compound  space group  functional  result
monoclinic BiSrF5  C2/c, #15  r²SCAN  hole mass (at 18° from the normal to the bc plane) 1.1 m_e; hole mass (at 18° from c) 2.7 m_e
FrGdPo2  R-3m  r²SCAN+rVV10  hole mass (in the ab plane) 0.39 m_e; hole mass (along c) 3.1 m_e
monoclinic K6BrF5  C2/m, #12  r²SCAN  hole mass (at 13° from the normal to the ab plane) 6.6 m_e; hole mass (along b) 20 m_e; hole mass (at 13° from a) 20 m_e
rhombohedral MnLi2GeCl6  R3, #146  r²SCAN+U  hole mass (in the ab plane) 1.9 m_e; hole mass (along c) 2.4 m_e
Rb2Cr2O(AsO4)2  Pnma  r²SCAN+U  hole mass (along b) 2.0 m_e
monoclinic TaPb2TlO6  C2/m, #12  r²SCAN  hole mass (along b) 0.88 m_e; hole mass (along [10−1]) 1.1 m_e; hole mass (at 21° from the normal to the ab plane) 3.1 m_e
rhombohedral ErRbO2  R-3m, #166  r²SCAN  hole mass (in the ab plane) 1.7 m_e; hole mass (along c) 3.4 m_e
trigonal InScPbBr6  P312, #149  r²SCAN+rVV10  hole mass (in the ab plane) 1.3 m_e; hole mass (along c) 13 m_e